Simulation summary

crystal	symmetry	system	method	computed minimum direct energy gap [eV]
ordered MgS$_{0.5}$Te$_{0.5}$	R3m	(11$\bar{2}$0) surface plane, film thickness 10.6 Å	DFT-r2SCAN	2.812